Computed values

Formula & Symmetry & Functional & Remark & Result \\
\hline
BaMgAl2Sn & Imm2 & r2SCAN & - & colour CIELAB (L*) 79; colour CIELAB (a*) -1; colour CIELAB (b*) -3; colour CIELAB (C*) 3 \\
CoIn$_{2}$SnO$_{6}$ (cobalt indium tin oxide) & #146 & r²SCAN+U & - & net moment 0.0 μB/atom \\
PbErInCl$_{6}$ (lead erbium indium chloride) & #163 & HSE06 & 4f levels left out & calculated band gap 4.3 eV \\
BaCrPuN4 & P-1 & r2SCAN & - & effective density of valence states at 300 K 1.4e+20 per cm³; distance to the next valence band of its spin 0.02 eV; distance to the valence top of the other spin 0.51 eV \\
Cs$_{4}$SrCa$_{3}$Br$_{12}$ (cesium strontium calcium bromide) & #229 & r²SCAN+rVV10 & - & field gradient's asymmetry (Ca) 0.00; quadrupole coupling size (Ca) 0.838 MHz; highest NQR line (Ca) 0.180 MHz \\
CaPdIrO$_{6}$ (calcium palladium iridium oxide) & #163 & r2SCAN & - & field gradient Vzz (Ca) -1.15 ×10²¹ V/m²; field gradient's asymmetry (Ca) 0.00; quadrupole coupling size (Ca) 1.13 MHz; highest NQR line (Ca) 0.243 MHz; field gradient Vzz (O) -8.55 ×10²¹ V/m²; field gradient's asymmetry (O) 0.76 \\
Ca$_{3}$SeF$_{3}$ & #148 & r2SCAN & - & electron mass (in the ab plane) 1.5 m_e; electron mass (along c) 4.5 m_e \\
half-Heusler NbRuSb & F-43m & r2SCAN & - & nearest neighbours (Nb–Ru) 2.67 Å; nearest neighbours (Ru–Sb) 2.67 Å \\